r2SCAN on HSE06 geometries gives interstitial Hf in monoclinic HfO2 (P21/c) (charge -1, spin 1/2, about C1 symmetry, nucleus: Hf with 7 O at 2.08 to 2.32 Å and 1 Hf at 2.61 Å, 2.61 Å from the atom with the most spin) (remark: hardly checked against measurements for such a metal; the orbital term is left out, and may be large; the isotropic part lacks core polarization) a ¹⁷⁷Hf Fermi contact hyperfine interaction of -10.5 MHz and a ¹⁷⁷Hf anisotropic hyperfine parameter b (A∥ = a + 2b) of 3.59 MHz.